r2SCAN molecular dynamics run on Si in Fd3̄m, primary knock-on silicon atom, struck atom bonded to 4 Si, 11.9 eV transferred, single event, 144 atoms per cell, 0 K, initial momentum along [0.69 1 -0.38], 54° off the direction to a bonded atom, Si lying 4.3 Å downrange at a lateral offset of 1.2 Å finished: distance between the recoiling atom and its original site 3.75 fs into the recoil = 0.34 Å, distance between the recoiling atom and its original site 5.03 fs into the recoil = 0.45 Å, distance between the recoiling atom and its original site 7.67 fs into the recoil = 0.67 Å, distance between the recoiling atom and its original site 11.87 fs into the recoil = 1.00 Å, distance between the recoiling atom and its original site 16.39 fs into the recoil = 1.33 Å, distance between the recoiling atom and its original site 24.54 fs into the recoil = 1.88 Å
r2SCAN molecular dynamics run on SiC in P63mc, recoiling C atom, 4H polytype, on one of the polytype's inequivalent sites, bonded to 4 Si, 192-atom cell at 0 K, kicked about 3° off [11-20], 36° from pointing at a bonded neighbour, on a line that passes 0.2 Å from the C atom 3.1 Å ahead, one trajectory after a recoil of 20.6 eV finished: distance between the recoiling atom and its original site 23.69 fs into the recoil = 2.36 Å, distance between the recoiling atom and its original site 37.62 fs into the recoil = 2.73 Å, distance between the recoiling atom and its original site 53.63 fs into the recoil = 2.92 Å, distance between the recoiling atom and its original site 82.13 fs into the recoil = 2.60 Å, distance between the recoiling atom and its original site 122.87 fs into the recoil = 2.23 Å, distance between the recoiling atom and its original site 180.45 fs into the recoil = 2.49 Å
r2SCAN molecular dynamics run on Ge in Fd3̄m, primary knock-on germanium atom, struck atom bonded to 4 Ge, 17.2 eV transferred, single event, 144 atoms per cell, 0 K, initial momentum along [-1 -0.52 -0.09], 43° off the direction to a bonded atom, Ge lying 3.8 Å downrange at a lateral offset of 1.2 Å finished: distance between the recoiling atom and its original site 664.62 fs into the recoil = 4.32 Å, distance between the recoiling atom and its original site 1002.12 fs into the recoil = 4.27 Å
r2SCAN molecular dynamics run on Si₃N₄, primary knock-on nitrogen atom, β-Si₃N₄ type, primary knock-on atom on a 3-fold axis with 3 bonds to Si, simulation cell of 182 atoms at 0 K, initial velocity along [-0.17 -0.01 0.19 -1], at 70° to the vector to a bonded neighbour, aimed 1.2 Å off the N atom 3.8 Å ahead, one run at a recoil energy of 15.7 eV finished: distance between the recoiling atom and its original site 26.3 fs into the recoil = 2.02 Å, distance between the recoiling atom and its original site 38.69 fs into the recoil = 1.99 Å, distance between the recoiling atom and its original site 59.15 fs into the recoil = 2.00 Å, distance between the recoiling atom and its original site 87.85 fs into the recoil = 2.12 Å, distance between the recoiling atom and its original site 129.96 fs into the recoil = 2.43 Å, distance between the recoiling atom and its original site 196.62 fs into the recoil = 2.79 Å